Calculated properties

[PET-OMAD-S (machine-learned potential)] C2SiGe3 (Cm, monoclinic) (remark: without LO-TO splitting): highest phonon wavenumber at q = 0 (without LO–TO splitting) = 958 1/cm
[M06-SX] Pb2STe (R-3m): calculated band gap = 0.93 eV
[LDA] Ca3MgF8 (Immm): formation enthalpy = -3.95 eV per atom
[LDA] Mg4Bi2O (I4/mmm) (remark: without LO-TO splitting): highest phonon wavenumber at q = 0 (without LO–TO splitting) = 354 1/cm
[LDA] Sc8Se7S5 (C2, monoclinic) (remark: doubtful: it includes the strain energy of another functional's geometry): energy of mixing ΔE_mix (reference states: Sc2S3 and Sc2Se3, both in space group Fddd) = 6.425 meV/atom
[rVV10] copper gallium selenide (CuGaSe2) (Pm, monoclinic), external pressure of 0.5 GPa: lowest zone-center optical phonon frequency (negative if imaginary) = -25.12 1/cm
[HSE06] tantalum tungsten silicide (Ta2WSi6) (C222, orthorhombic): volume per atom = 14.0 Å^3/atom
[PBEsol] tantalum zirconium titanium nitride (TaZr2TiN2) (Amm2, orthorhombic): volume per atom = 14.1 Å^3/atom